Calculations on monoclinic Bi2TaNbO8 (space group P2) with r2SCAN meta-GGA yield a calculated Eg (direct) of 2.707 eV.